First-principles data

HfFeRuSn (space group F-43m), 119Sn Mössbauer spectrum
functional: r2SCAN
Sn IS vs. CaSnO3 or SnO2: 1.18 mm/s
Sn quadrupole splitting: 0.01 mm/s
electric field gradient Vzz at Sn: -0.168 ×10²¹ V/m²
Sn quadrupolar asymmetry parameter ηQ: 0.00

La3BiTe2 (space group P-3m1)
functional: r2SCAN+rVV10
unscreened intraband plasma energy: 3.71 eV
minimum unscreened ħω_p over polarizations: 3.36 eV
position of the lowest plasmon resonance: 1.30 eV
spectral width of the transmission window above the plasmon: 0.00 eV
solar absorptance αs (opaque): 60 %
luminous transmittance of a 10 nm thick film: 54 %

1T-VSe2 (space group P-3m1)
functional: r2SCAN+rVV10
electric field gradient Vzz at V: -4.04 ×10²¹ V/m²
V quadrupolar asymmetry parameter ηQ: 0.00
absolute value of the nuclear quadrupole coupling constant of vanadium: 5.08 MHz
highest zero-field quadrupole resonance frequency of the V nuclei: 1.09 MHz
electric field gradient Vzz at Se: -9.23 ×10²¹ V/m²
Se quadrupolar asymmetry parameter ηQ: 0.00

Zr4NiGa (space group I422)
functional: r2SCAN
ρ × λ (worst axis): 19.2 ×10⁻¹⁶ Ω m²

Rb3AgPu2O9 (space group P-3m1)
functional: HSE06
computed band gap: 2.23 eV

Fe2RuI8 (space group C2/m)
functional: r2SCAN+U+rVV10
net spin moment: 0.00 μB per atom

Ag2CoF6 (space group P21/c)
functional: r2SCAN+U
ΔHf: -1.62 eV atom⁻¹

SrLaZn2 (space group P4/mmm)
functional: r2SCAN
D(EF): 0.66 per eV per atom

CuSeS (space group P213)
functional: r2SCAN
electric field gradient Vzz at S: 16.4 ×10²¹ V/m²
S quadrupolar asymmetry parameter ηQ: 0.00
absolute value of the nuclear quadrupole coupling constant of sulfur: 27.5 MHz
highest zero-field quadrupole resonance frequency of the S nuclei: 13.8 MHz

Co3RuGa4 (space group Pmmm)
functional: r2SCAN
Ga 4p electron count per atom (filled states): 2.3
gallium 4p band centre (filled states only, Fermi level at zero): -4.49 eV

PtInGa (space group Pnma)
functional: r2SCAN
reflectivity at 450 nm: 37 %
reflectivity at 550 nm: 66 %
reflectivity at 633 nm: 79 %
reflectivity at 650 nm: 81 %

Rb2NiF6 (space group Fm-3m)
functional: r2SCAN+U
mean net atomic charge of Rb from Bader analysis: 0.92 e
mean net atomic charge of Ni from Bader analysis: 1.86 e
mean net atomic charge of F from Bader analysis: -0.62 e